Simulation summary

Q: What does binary-encounter-Bethe (BEB) theory on Hartree-Fock orbitals with an ωB97M-V threshold give for gaseous PF5 (name: phosphorus pentafluoride) (remark: not checked against measurements; its ionization threshold is unsure)?
A: The Maxwellian EII rate coefficient at kT_e = 2 eV is 6.2e-18 m³/s, the Maxwellian EII rate coefficient at kT_e = 3 eV is 1.3e-16 m³/s, the Maxwellian EII rate coefficient at kT_e = 5 eV is 2e-15 m³/s and the Maxwellian EII rate coefficient at kT_e = 10 eV is 2.1e-14 m³/s.

Q: What does binary-encounter-Bethe (BEB) theory on Hartree-Fock orbitals with an ωB97M-V threshold give for gaseous SnH2(NHMe2) (name: (dimethylamine)dihydridotin) (remark: not checked against measurements)?
A: The Maxwellian EII rate coefficient at kT_e = 2 eV is 1.2e-15 m³/s, the Maxwellian EII rate coefficient at kT_e = 3 eV is 6.4e-15 m³/s, the Maxwellian EII rate coefficient at kT_e = 5 eV is 2.9e-14 m³/s and the Maxwellian EII rate coefficient at kT_e = 10 eV is 1.2e-13 m³/s.

Task: estimate the binary-encounter-Bethe (BEB) theory on Hartree-Fock orbitals with an ωB97M-V threshold result for gaseous InOI (name: iodooxoindium) (remark: not checked against measurements).
Answer: Maxwellian EII rate coefficient at kT_e = 2 eV 4.8e-16 m³/s, Maxwellian EII rate coefficient at kT_e = 3 eV 3.4e-15 m³/s, Maxwellian EII rate coefficient at kT_e = 5 eV 1.9e-14 m³/s and Maxwellian EII rate coefficient at kT_e = 10 eV 8.5e-14 m³/s

Task: estimate the binary-encounter-Bethe (BEB) theory on Hartree-Fock orbitals with an ωB97M-V threshold result for gaseous PhSH (name: benzenethiol) (remark: not checked against measurements).
Answer: Maxwellian EII rate coefficient at kT_e = 2 eV 6.9e-16 m³/s, Maxwellian EII rate coefficient at kT_e = 3 eV 4.5e-15 m³/s, Maxwellian EII rate coefficient at kT_e = 5 eV 2.5e-14 m³/s and Maxwellian EII rate coefficient at kT_e = 10 eV 1.2e-13 m³/s

Q: What does binary-encounter-Bethe (BEB) theory on Hartree-Fock orbitals with an ωB97M-V threshold give for gaseous CH2=CHCN (name: acrylonitrile) (remark: not checked against measurements)?
A: The Maxwellian EII rate coefficient at kT_e = 2 eV is 9.6e-17 m³/s, the Maxwellian EII rate coefficient at kT_e = 3 eV is 9.5e-16 m³/s, the Maxwellian EII rate coefficient at kT_e = 5 eV is 7.3e-15 m³/s and the Maxwellian EII rate coefficient at kT_e = 10 eV is 4.4e-14 m³/s.

Task: estimate the binary-encounter-Bethe (BEB) theory on Hartree-Fock orbitals with an ωB97M-V threshold result for gaseous IrO(OH) (name: hydroxooxoiridium) (remark: not checked against measurements; Hartree-Fock's electronic state may differ from DFT's).
Answer: Maxwellian EII rate coefficient at kT_e = 2 eV 1.6e-16 m³/s, Maxwellian EII rate coefficient at kT_e = 3 eV 1.3e-15 m³/s, Maxwellian EII rate coefficient at kT_e = 5 eV 9e-15 m³/s and Maxwellian EII rate coefficient at kT_e = 10 eV 4.9e-14 m³/s

Q: What does binary-encounter-Bethe (BEB) theory on Hartree-Fock orbitals with an ωB97M-V threshold give for gaseous MoCp(allyl)(CO) (name: (allyl)(carbonyl)(cyclopentadienyl)molybdenum) (remark: not checked against measurements; Hartree-Fock's electronic state may differ from DFT's; a ground state's spin is unsure)?
A: The Maxwellian EII rate coefficient at kT_e = 2 eV is 1.7e-15 m³/s, the Maxwellian EII rate coefficient at kT_e = 3 eV is 9.1e-15 m³/s, the Maxwellian EII rate coefficient at kT_e = 5 eV is 4.5e-14 m³/s and the Maxwellian EII rate coefficient at kT_e = 10 eV is 2e-13 m³/s.

Task: estimate the binary-encounter-Bethe (BEB) theory on Hartree-Fock orbitals with an ωB97M-V threshold result for gaseous Ta(NtBu)H2 (name: (tert-butylimido)dihydridotantalum) (remark: not checked against measurements; Hartree-Fock's electronic state may differ from DFT's).
Answer: Maxwellian EII rate coefficient at kT_e = 2 eV 6.9e-16 m³/s, Maxwellian EII rate coefficient at kT_e = 3 eV 4.6e-15 m³/s, Maxwellian EII rate coefficient at kT_e = 5 eV 2.7e-14 m³/s and Maxwellian EII rate coefficient at kT_e = 10 eV 1.3e-13 m³/s

Q: What does binary-encounter-Bethe (BEB) theory on Hartree-Fock orbitals with an ωB97M-V threshold give for gaseous c-C5F8 (name: octafluorocyclopentene) (remark: not checked against measurements)?
A: The Maxwellian EII rate coefficient at kT_e = 2 eV is 4.3e-17 m³/s, the Maxwellian EII rate coefficient at kT_e = 3 eV is 5.1e-16 m³/s, the Maxwellian EII rate coefficient at kT_e = 5 eV is 5.3e-15 m³/s and the Maxwellian EII rate coefficient at kT_e = 10 eV is 4.6e-14 m³/s.

Q: What does binary-encounter-Bethe (BEB) theory on Hartree-Fock orbitals with an ωB97M-V threshold give for gaseous MoOBr2 (name: dibromooxomolybdenum) (remark: not checked against measurements; Hartree-Fock's electronic state may differ from DFT's)?
A: The Maxwellian EII rate coefficient at kT_e = 2 eV is 2.9e-16 m³/s, the Maxwellian EII rate coefficient at kT_e = 3 eV is 2.6e-15 m³/s, the Maxwellian EII rate coefficient at kT_e = 5 eV is 1.8e-14 m³/s and the Maxwellian EII rate coefficient at kT_e = 10 eV is 9.1e-14 m³/s.

Task: estimate the binary-encounter-Bethe (BEB) theory on Hartree-Fock orbitals with an ωB97M-V threshold result for gaseous Cu(OAc)2 (name: bis(acetato)copper) (remark: not checked against measurements; its ionization threshold is unsure; Hartree-Fock's electronic state may differ from DFT's).
Answer: Maxwellian EII rate coefficient at kT_e = 2 eV 1.1e-16 m³/s, Maxwellian EII rate coefficient at kT_e = 3 eV 1.3e-15 m³/s, Maxwellian EII rate coefficient at kT_e = 5 eV 1.1e-14 m³/s and Maxwellian EII rate coefficient at kT_e = 10 eV 7.7e-14 m³/s

Task: estimate the binary-encounter-Bethe (BEB) theory on Hartree-Fock orbitals with an ωB97M-V threshold result for gaseous HfCl3(SMe) (name: trichloro(methanethiolato)hafnium) (remark: not checked against measurements; Hartree-Fock's electronic state may differ from DFT's).
Answer: Maxwellian EII rate coefficient at kT_e = 2 eV 3.5e-16 m³/s, Maxwellian EII rate coefficient at kT_e = 3 eV 3.2e-15 m³/s, Maxwellian EII rate coefficient at kT_e = 5 eV 2.3e-14 m³/s and Maxwellian EII rate coefficient at kT_e = 10 eV 1.3e-13 m³/s

Q: What does binary-encounter-Bethe (BEB) theory on Hartree-Fock orbitals with an ωB97M-V threshold give for gaseous SnCl2(NMe3) (name: dichloro(trimethylamine)tin) (remark: not checked against measurements)?
A: The Maxwellian EII rate coefficient at kT_e = 2 eV is 6e-16 m³/s, the Maxwellian EII rate coefficient at kT_e = 3 eV is 4.6e-15 m³/s, the Maxwellian EII rate coefficient at kT_e = 5 eV is 2.9e-14 m³/s and the Maxwellian EII rate coefficient at kT_e = 10 eV is 1.4e-13 m³/s.

Task: estimate the binary-encounter-Bethe (BEB) theory on Hartree-Fock orbitals with an ωB97M-V threshold result for gaseous GaCl2(OMe) (name: dichloro(methoxo)gallium) (remark: not checked against measurements).
Answer: Maxwellian EII rate coefficient at kT_e = 2 eV 1.5e-16 m³/s, Maxwellian EII rate coefficient at kT_e = 3 eV 1.6e-15 m³/s, Maxwellian EII rate coefficient at kT_e = 5 eV 1.3e-14 m³/s and Maxwellian EII rate coefficient at kT_e = 10 eV 7.7e-14 m³/s

Task: estimate the binary-encounter-Bethe (BEB) theory on Hartree-Fock orbitals with an ωB97M-V threshold result for gaseous FeCpCl(CO)2 (name: dicarbonylchloro(cyclopentadienyl)iron) (remark: not checked against measurements; Hartree-Fock's electronic state may differ from DFT's).
Answer: Maxwellian EII rate coefficient at kT_e = 2 eV 1e-15 m³/s, Maxwellian EII rate coefficient at kT_e = 3 eV 5.9e-15 m³/s, Maxwellian EII rate coefficient at kT_e = 5 eV 3.1e-14 m³/s and Maxwellian EII rate coefficient at kT_e = 10 eV 1.5e-13 m³/s

Task: estimate the binary-encounter-Bethe (BEB) theory on Hartree-Fock orbitals with an ωB97M-V threshold result for gaseous ScCl2(OEt) (name: dichloro(ethoxo)scandium) (remark: not checked against measurements; Hartree-Fock's electronic state may differ from DFT's).
Answer: Maxwellian EII rate coefficient at kT_e = 2 eV 2.4e-16 m³/s, Maxwellian EII rate coefficient at kT_e = 3 eV 2.5e-15 m³/s, Maxwellian EII rate coefficient at kT_e = 5 eV 1.9e-14 m³/s and Maxwellian EII rate coefficient at kT_e = 10 eV 1e-13 m³/s

Q: What does binary-encounter-Bethe (BEB) theory on Hartree-Fock orbitals with an ωB97M-V threshold give for gaseous Sc(NH2)2 (name: diamidoscandium) (remark: not checked against measurements; Hartree-Fock's electronic state may differ from DFT's)?
A: The Maxwellian EII rate coefficient at kT_e = 2 eV is 1.8e-15 m³/s, the Maxwellian EII rate coefficient at kT_e = 3 eV is 7e-15 m³/s, the Maxwellian EII rate coefficient at kT_e = 5 eV is 2.6e-14 m³/s and the Maxwellian EII rate coefficient at kT_e = 10 eV is 9.1e-14 m³/s.

Q: What does binary-encounter-Bethe (BEB) theory on Hartree-Fock orbitals with an ωB97M-V threshold give for gaseous BCl(NMe3) (name: chloro(trimethylamine)boron) (remark: not checked against measurements)?
A: The Maxwellian EII rate coefficient at kT_e = 2 eV is 1.3e-15 m³/s, the Maxwellian EII rate coefficient at kT_e = 3 eV is 6.1e-15 m³/s, the Maxwellian EII rate coefficient at kT_e = 5 eV is 2.8e-14 m³/s and the Maxwellian EII rate coefficient at kT_e = 10 eV is 1.2e-13 m³/s.

Task: estimate the binary-encounter-Bethe (BEB) theory on Hartree-Fock orbitals with an ωB97M-V threshold result for gaseous BEtCl2 (name: dichloro(ethyl)borane) (remark: not checked against measurements).
Answer: Maxwellian EII rate coefficient at kT_e = 2 eV 1.9e-16 m³/s, Maxwellian EII rate coefficient at kT_e = 3 eV 1.9e-15 m³/s, Maxwellian EII rate coefficient at kT_e = 5 eV 1.5e-14 m³/s and Maxwellian EII rate coefficient at kT_e = 10 eV 8.6e-14 m³/s

Task: estimate the binary-encounter-Bethe (BEB) theory on Hartree-Fock orbitals with an ωB97M-V threshold result for gaseous MoCl4(NH2) (name: amidotetrachloromolybdenum) (remark: not checked against measurements; its ionization threshold is unsure; Hartree-Fock's electronic state may differ from DFT's).
Answer: Maxwellian EII rate coefficient at kT_e = 2 eV 3.5e-16 m³/s, Maxwellian EII rate coefficient at kT_e = 3 eV 3.2e-15 m³/s, Maxwellian EII rate coefficient at kT_e = 5 eV 2.3e-14 m³/s and Maxwellian EII rate coefficient at kT_e = 10 eV 1.2e-13 m³/s

Task: estimate the binary-encounter-Bethe (BEB) theory on Hartree-Fock orbitals with an ωB97M-V threshold result for gaseous PtOBr (name: bromooxoplatinum) (remark: not checked against measurements; its ionization threshold is unsure; Hartree-Fock's electronic state may differ from DFT's; a ground state's spin is unsure; spin-contaminated).
Answer: Maxwellian EII rate coefficient at kT_e = 2 eV 2.5e-16 m³/s, Maxwellian EII rate coefficient at kT_e = 3 eV 2.1e-15 m³/s, Maxwellian EII rate coefficient at kT_e = 5 eV 1.4e-14 m³/s and Maxwellian EII rate coefficient at kT_e = 10 eV 7.1e-14 m³/s

Task: estimate the binary-encounter-Bethe (BEB) theory on Hartree-Fock orbitals with an ωB97M-V threshold result for gaseous MoMe(CO)2 (name: dicarbonyl(methyl)molybdenum) (remark: not checked against measurements; Hartree-Fock's electronic state may differ from DFT's).
Answer: Maxwellian EII rate coefficient at kT_e = 2 eV 8.7e-16 m³/s, Maxwellian EII rate coefficient at kT_e = 3 eV 4.9e-15 m³/s, Maxwellian EII rate coefficient at kT_e = 5 eV 2.4e-14 m³/s and Maxwellian EII rate coefficient at kT_e = 10 eV 1.1e-13 m³/s

Task: estimate the binary-encounter-Bethe (BEB) theory on Hartree-Fock orbitals with an ωB97M-V threshold result for gaseous Sr(C5Me5) (name: (pentamethylcyclopentadienyl)strontium) (remark: not checked against measurements).
Answer: Maxwellian EII rate coefficient at kT_e = 2 eV 9.3e-15 m³/s, Maxwellian EII rate coefficient at kT_e = 3 eV 2.9e-14 m³/s, Maxwellian EII rate coefficient at kT_e = 5 eV 8.9e-14 m³/s and Maxwellian EII rate coefficient at kT_e = 10 eV 2.8e-13 m³/s

Task: estimate the binary-encounter-Bethe (BEB) theory on Hartree-Fock orbitals with an ωB97M-V threshold result for gaseous IrF2(OH) (name: difluoro(hydroxo)iridium) (remark: not checked against measurements; Hartree-Fock's electronic state may differ from DFT's).
Answer: Maxwellian EII rate coefficient at kT_e = 2 eV 6.1e-17 m³/s, Maxwellian EII rate coefficient at kT_e = 3 eV 6.7e-16 m³/s, Maxwellian EII rate coefficient at kT_e = 5 eV 5.8e-15 m³/s and Maxwellian EII rate coefficient at kT_e = 10 eV 4e-14 m³/s

Q: What does binary-encounter-Bethe (BEB) theory on Hartree-Fock orbitals with an ωB97M-V threshold give for gaseous As(NMe2)2 (name: bis(dimethylamido)arsenic) (remark: not checked against measurements)?
A: The Maxwellian EII rate coefficient at kT_e = 2 eV is 1.1e-15 m³/s, the Maxwellian EII rate coefficient at kT_e = 3 eV is 6e-15 m³/s, the Maxwellian EII rate coefficient at kT_e = 5 eV is 3e-14 m³/s and the Maxwellian EII rate coefficient at kT_e = 10 eV is 1.4e-13 m³/s.

Task: estimate the binary-encounter-Bethe (BEB) theory on Hartree-Fock orbitals with an ωB97M-V threshold result for gaseous BMe3(NH3) (name: amminetrimethylboron) (remark: not checked against measurements).
Answer: Maxwellian EII rate coefficient at kT_e = 2 eV 3.9e-16 m³/s, Maxwellian EII rate coefficient at kT_e = 3 eV 3.1e-15 m³/s, Maxwellian EII rate coefficient at kT_e = 5 eV 2e-14 m³/s and Maxwellian EII rate coefficient at kT_e = 10 eV 1e-13 m³/s

Q: What does binary-encounter-Bethe (BEB) theory on Hartree-Fock orbitals with an ωB97M-V threshold give for gaseous BH2(NHMe) (name: (methylamino)borane) (remark: not checked against measurements)?
A: The Maxwellian EII rate coefficient at kT_e = 2 eV is 1.3e-16 m³/s, the Maxwellian EII rate coefficient at kT_e = 3 eV is 1.2e-15 m³/s, the Maxwellian EII rate coefficient at kT_e = 5 eV is 8.5e-15 m³/s and the Maxwellian EII rate coefficient at kT_e = 10 eV is 4.8e-14 m³/s.

Task: estimate the binary-encounter-Bethe (BEB) theory on Hartree-Fock orbitals with an ωB97M-V threshold result for gaseous WH2Cl4 (name: tetrachlorodihydridotungsten) (remark: not checked against measurements; Hartree-Fock's electronic state may differ from DFT's).
Answer: Maxwellian EII rate coefficient at kT_e = 2 eV 2.4e-16 m³/s, Maxwellian EII rate coefficient at kT_e = 3 eV 2.5e-15 m³/s, Maxwellian EII rate coefficient at kT_e = 5 eV 1.9e-14 m³/s and Maxwellian EII rate coefficient at kT_e = 10 eV 1.1e-13 m³/s

Task: estimate the binary-encounter-Bethe (BEB) theory on Hartree-Fock orbitals with an ωB97M-V threshold result for gaseous Mo(CO)3(PF3) (name: tricarbonyl(trifluorophosphine)molybdenum) (remark: not checked against measurements; Hartree-Fock's electronic state may differ from DFT's).
Answer: Maxwellian EII rate coefficient at kT_e = 2 eV 7.6e-16 m³/s, Maxwellian EII rate coefficient at kT_e = 3 eV 4.4e-15 m³/s, Maxwellian EII rate coefficient at kT_e = 5 eV 2.3e-14 m³/s and Maxwellian EII rate coefficient at kT_e = 10 eV 1.1e-13 m³/s

Q: What does binary-encounter-Bethe (BEB) theory on Hartree-Fock orbitals with an ωB97M-V threshold give for gaseous 1-C4F8 (name: octafluoro-1-butene) (remark: not checked against measurements)?
A: The Maxwellian EII rate coefficient at kT_e = 2 eV is 5.6e-17 m³/s, the Maxwellian EII rate coefficient at kT_e = 3 eV is 5.5e-16 m³/s, the Maxwellian EII rate coefficient at kT_e = 5 eV is 5.2e-15 m³/s and the Maxwellian EII rate coefficient at kT_e = 10 eV is 4.3e-14 m³/s.

Q: What does binary-encounter-Bethe (BEB) theory on Hartree-Fock orbitals with an ωB97M-V threshold give for gaseous CoF(CO) (name: carbonylfluorocobalt) (remark: not checked against measurements; Hartree-Fock's electronic state may differ from DFT's)?
A: The Maxwellian EII rate coefficient at kT_e = 2 eV is 8e-17 m³/s, the Maxwellian EII rate coefficient at kT_e = 3 eV is 6.4e-16 m³/s, the Maxwellian EII rate coefficient at kT_e = 5 eV is 4.7e-15 m³/s and the Maxwellian EII rate coefficient at kT_e = 10 eV is 3e-14 m³/s.

Task: estimate the binary-encounter-Bethe (BEB) theory on Hartree-Fock orbitals with an ωB97M-V threshold result for gaseous CFI2 (name: fluorodiiodomethyl radical) (remark: not checked against measurements).
Answer: Maxwellian EII rate coefficient at kT_e = 2 eV 5.9e-16 m³/s, Maxwellian EII rate coefficient at kT_e = 3 eV 4.1e-15 m³/s, Maxwellian EII rate coefficient at kT_e = 5 eV 2.3e-14 m³/s and Maxwellian EII rate coefficient at kT_e = 10 eV 1e-13 m³/s